{"compound": "C₃₈H₃₀N₂O₂", "space_group": "P1̄, triclinic", "method": "r²SCAN+rVV10", "computed band gap [eV]": 2.15}